LDA predicts that an isolated sheet of MoSeTe in R3m (layer count 5) (remark: doubtful) has a work function Φ of 3.69 eV.